When tetragonal Zr3Ru [P4/mmm] is calculated with linear response in PBEsol, the electron-phonon coupling constant λ is 0.53. When Na3LiWO5 [P-1] is calculated with r²SCAN (remark: without LO-TO splitting), the highest Γ-point phonon frequency is 825 cm-1. When cubic YbCl2 [Fm-3m] is calculated with r²SCAN, the clamped-ion permittivity ε∞ computed with the r2SCAN functional is 3.79. We ran r²SCAN+rVV10 on β-CsBiS2 [P21/c] and found that its ρ_calc is 5.07 g/cm3, its energy relative to the most stable decomposition products is 30 meV atom⁻¹ and its energy of cohesion is 3.27 eV/atom. When triclinic NaNbBr3Cl5 [P1] is calculated with HSE06, the calculated band gap Eg is 2.3 eV. When TmAgGe2S4 [Cm] is calculated with r²SCAN+rVV10, the atomic volume is 21 Å³/atom. We ran r²SCAN on cubic PbPtSe [P2_13] and found that its ρ_calc is 12.01 g/cm3, its energy of cohesion is 4.14 eV/atom and its Fermi-level density of states is 0.065 per eV per atom. When hexagonal La2CI [P6_3/mmc] is calculated with PBEsol, the ρ_calc is 6.66 g/cm3 and the Fermi-level density of states is 0.51 per eV per atom.